Simulation summary

When cubic diamond (C) (uniaxially strained by -1.5% along [110]) is calculated with DD-RSH-CAM, the theoretical smallest direct gap is 7.373 eV. Measurements on unstrained C (diamond, Fd-3m) find a smallest direct gap of 7.3 eV (298 K).